* amorphous InGaZnO4 of low density (5.53 g/cm³), O atom (of a hydroxyl; neighbours In at 2.19 Å (which has 6 O), In at 2.20 Å (6 O), Zn at 2.27 Å (4 O); H at 0.981 Å; 0.98 Å from the defect) at interstitial H (charge +1; as a hydroxyl; nearest metals In at 2.6 Å, In at 2.6 Å, Zn at 2.8 Å, Ga at 3.0 Å and Ga at 3.0 Å), 1 eV broadening, energy scale calibrated to ZnO's measured peak: LAK with a full core hole on r2SCAN geometries (remark: not checked against measurements; a learned potential made the glass) σ<sub>peak</sub> (O K-edge absorption, 1st of 2 peaks) 1.58 Mb, oxygen K-edge photoabsorption cross section at peak 2 of 2 0.59 Mb
* gallium zinc oxide (amorphous, 5 Ga per 1 Zn), O atom (neighbours Ga at 1.80 Å (which has 4 O), Ga at 1.86 Å (6 O), Ga at 2.33 Å (5 O); 3.69 Å from the defect) at an O vacancy (charge 0; the missing O was bonded to 3 Ga; nearest metals Ga at 1.3 Å, Ga at 1.4 Å, Ga at 3.0 Å, Ga at 3.2 Å and Ga at 3.5 Å), 1 eV broadening, energies calibrated against the measured ZnO peak: LAK with a full core hole on r2SCAN geometries (remark: not checked against measurements; a learned potential made the glass; includes a lasting rearrangement of the glass) σ<sub>peak</sub> (O K-edge absorption, 1st of 2 peaks) 0.87 Mb, oxygen K-edge photoabsorption cross section at peak 2 of 2 0.77 Mb